1. tetragonal P42/nmc ZrO<sub>2</sub> with La and Ta substituting 6.25% and 6.25% of the cations, respectively, clamped to the polar phase's (001) plane at -2% biaxial strain, in its own lowest orientation, one quasi-random Zr28La2Ta2O64 cell: r2SCAN+rVV10 (remark: not checked against measurements) average high-frequency dielectric constant ε<sub>∞</sub> 5.09
2. polar orthorhombic (Pca21) ZrO2 with C on 6.25% of the cation sites, stress-free, one quasi-random Zr30C2O64 cell: DFT (PBEsol) (remark: not checked against measurements) average high-frequency dielectric constant ε<sub>∞</sub> 5.33
3. Hf<sub>0.5</sub>Zr<sub>0.5</sub>O<sub>2</sub> in the tetragonal P42/nmc structure with Sr replacing 3.12% of the cations, charge-balanced by vacancies on 1.56% of the O sites, clamped to the polar phase's (111) plane at +3% biaxial strain, in its own lowest orientation, one quasi-random Zr16Hf15SrO63 cell: DFT (PBEsol) (remark: not checked against measurements; the tetragonal cell is distorted, and is tetragonal only on average) average high-frequency dielectric constant ε<sub>∞</sub> 5.18
4. tetragonal (P42/nmc) ZrO2 with Ta on 6.25% of the cation sites and N on 3.12% of the anion sites, stress-free, one quasi-random Zr30Ta2O62N2 cell: DFT-LDA (remark: not checked against measurements) average high-frequency dielectric constant ε<sub>∞</sub> 5.75
5. monoclinic Hf<sub>0.5</sub>Zr<sub>0.5</sub>O<sub>2</sub>, space group P21/c, doped with gallium (18.8% of cation sites) and containing 4.69% compensating oxygen vacancies, stress-free, one quasi-random Hf13Zr13Ga6O61 cell: HSE06 hybrid DFT (remark: not checked against measurements; the cell is held, and may deform if free) average high-frequency dielectric constant ε<sub>∞</sub> 4.20
6. HfO<sub>2</sub> in the tetragonal P42/nmc phase with 12.5% cerium substitution on the cation sublattice, clamped to the polar phase's (001) plane at +2% biaxial strain, in its own lowest orientation, one quasi-random Hf28Ce4O64 cell: r2SCAN meta-GGA (remark: not checked against measurements; the tetragonal cell is distorted, and is tetragonal only on average) average high-frequency dielectric constant ε<sub>∞</sub> 4.77
7. tetragonal P42/nmc ZrO<sub>2</sub> with Lu and Nb substituting 3.12% and 3.12% of the cations, respectively, stress-free, one quasi-random Zr30LuNbO64 cell: r2SCAN+rVV10 (remark: not checked against measurements) average high-frequency dielectric constant ε<sub>∞</sub> 5.11
8. HfO<sub>2</sub>:Ti (18.8 cat%) in the monoclinic P21/c phase, stress-free, one quasi-random Hf26Ti6O64 cell: HSE06 hybrid DFT (remark: not checked against measurements) average high-frequency dielectric constant ε<sub>∞</sub> 4.52
9. Lu-substituted polar orthorhombic Hf<sub>0.5</sub>Zr<sub>0.5</sub>O<sub>2</sub> with Lu on 12.5% of cation sites and 3.12% of the O sites vacant to compensate it, stress-free, one quasi-random Hf14Zr14Lu4O62 cell: r2SCAN+rVV10 (remark: not checked against measurements) average high-frequency dielectric constant ε<sub>∞</sub> 4.74
10. P42/nmc ZrO<sub>2</sub> containing 3.12 cation% La, 3.12 cation% Y and compensating vacancies on 1.56% of O sites, stress-free, one quasi-random Zr30LaYO63 cell: HSE06 hybrid DFT (remark: not checked against measurements) average high-frequency dielectric constant ε<sub>∞</sub> 4.67
11. tetragonal P42/nmc ZrO<sub>2</sub> with Mg and Mo substituting 3.12% and 3.12% of the cations, respectively, stress-free, one quasi-random Zr30MgMoO64 cell: DFT (PBEsol) (remark: not checked against measurements) average high-frequency dielectric constant ε<sub>∞</sub> 5.59
12. Ni-substituted polar orthorhombic ZrO<sub>2</sub> with Ni on 3.12% of cation sites and 1.56% of the O sites vacant to compensate it, stress-free, one quasi-random Zr31NiO63 cell: r2SCAN+rVV10 (remark: not checked against measurements) average high-frequency dielectric constant ε<sub>∞</sub> 5.03
13. ZrO<sub>2</sub> with niobium on 12.5% of its cation sites and charge-compensating vacancies on 3.12% of its cation sites, in the polar orthorhombic Pca2_1 phase, stress-free, one quasi-random Zr27Nb4O64 cell: r2SCAN meta-GGA (remark: not checked against measurements) average high-frequency dielectric constant ε<sub>∞</sub> 5.14
14. tetragonal P42/nmc HfO<sub>2</sub> with Al and Ta substituting 6.25% and 6.25% of the cations, respectively, clamped to the polar phase's (001) plane at +2% biaxial strain, in its own lowest orientation, one quasi-random Hf28Al2Ta2O64 cell: r2SCAN meta-GGA (remark: not checked against measurements; the tetragonal cell is distorted, and is tetragonal only on average) average high-frequency dielectric constant ε<sub>∞</sub> 4.57
15. 6.25 cat.% Ge-doped tetragonal ZrO<sub>2</sub> (P42/nmc) with 3.12% uncompensated O vacancies per O site, stress-free, one quasi-random Zr30Ge2O62 cell: DFT (PBEsol) (remark: not checked against measurements) average high-frequency dielectric constant ε<sub>∞</sub> 5.69
16. polar orthorhombic (Pca21) ZrO2 with Al on 12.5% of the cation sites and Ta on 12.5% of the cation sites, stress-free, one quasi-random Zr24Al4Ta4O64 cell: r2SCAN meta-GGA (remark: not checked against measurements) average high-frequency dielectric constant ε<sub>∞</sub> 4.86
17. ZrO<sub>2</sub>:Si (6.25 cat%) in the monoclinic P21/c phase, clamped to the polar phase's (111) plane at -1% biaxial strain, in its own lowest orientation, one quasi-random Zr30Si2O64 cell: r2SCAN+rVV10 (remark: not checked against measurements; the monoclinic phase is strongly distorted) average high-frequency dielectric constant ε<sub>∞</sub> 4.77
18. monoclinic Hf<sub>0.5</sub>Zr<sub>0.5</sub>O<sub>2</sub>, space group P21/c, doped with samarium (18.8% of cation sites) and containing 4.69% compensating oxygen vacancies, stress-free, one quasi-random Hf13Zr13Sm6O61 cell: r2SCAN+rVV10 (remark: not checked against measurements) average high-frequency dielectric constant ε<sub>∞</sub> 4.57
19. tetragonal (P42/nmc) Hf0.5Zr0.5O2 with Sm on 12.5% of the cation sites and compensating vacancies on 3.12% of the O sites, stress-free, one quasi-random Hf14Zr14Sm4O62 cell: DFT-LDA (remark: not checked against measurements; the tetragonal cell is distorted, and is tetragonal only on average; nearer to cubic than to tetragonal) average high-frequency dielectric constant ε<sub>∞</sub> 5.27
20. (La, Ta) co-doped monoclinic ZrO<sub>2</sub> (P21/c) with 3.12% La and 3.12% Ta on the cation sites, stress-free, one quasi-random Zr30LaTaO64 cell: r2SCAN meta-GGA (remark: not checked against measurements) average high-frequency dielectric constant ε<sub>∞</sub> 4.87
21. tetragonal P42/nmc ZrO<sub>2</sub> with Nb substituting 6.25% of the cation sites and N substituting 3.12% of the anion sites, stress-free, one quasi-random Zr30Nb2O62N2 cell: r2SCAN+rVV10 (remark: not checked against measurements) average high-frequency dielectric constant ε<sub>∞</sub> 5.27
22. orthorhombic Pca2_1 ZrO<sub>2</sub> with Al and Sc on 3.12% and 3.12% of the cation sites and compensating V_O on 1.56% of the O sites, stress-free, one quasi-random Zr30AlScO63 cell: r2SCAN+rVV10 (remark: not checked against measurements) average high-frequency dielectric constant ε<sub>∞</sub> 4.98
23. P42/nmc ZrO<sub>2</sub> containing 6.25 cation% Gd, 3.12 cation% Ti and compensating vacancies on 1.56% of O sites, stress-free, one quasi-random Zr29Gd2TiO63 cell: DFT (PBEsol) (remark: not checked against measurements) average high-frequency dielectric constant ε<sub>∞</sub> 5.54
24. HfO<sub>2</sub> in the tetragonal P42/nmc structure with Mg replacing 6.25% of the cations, charge-balanced by vacancies on 3.12% of the O sites, stress-free, one quasi-random Hf30Mg2O62 cell: HSE06 hybrid DFT (remark: not checked against measurements; the tetragonal cell is distorted, and is tetragonal only on average) average high-frequency dielectric constant ε<sub>∞</sub> 4.31